Crystal  Symmetry  Functional  Result
Cs2AgAuCl5F  Fmm2  HSE06 hybrid DFT  calculated band gap 2.09 eV
Zr3GeAs  Cmcm  HSE06 hybrid DFT  formation energy -0.91 eV/atom